Calculated properties

| Formula | System | Theory | Remark | ¹¹⁵In nuclear quadrupole coupling constant (C_Q) [MHz] |
|---|---|---|---|---|
| InGaZnO4 in a low-density amorphous state at 5.24 g/cm³ | In atom (bonded to 5 O; 4.00 Å from the defect) at an O vacancy holding one H (charge +1; as H on metal; the missing O was bonded to 1 In and 2 Zn; nearest metals Zn at 1.8 Å, In at 2.2 Å, Zn at 2.9 Å, Ga at 3.1 Å and Ga at 3.2 Å) | LAK on r²SCAN geometries | such values missed their lab check, which had only other elements; a learned potential made the glass; the sign means little, as η is near 1 | 88 |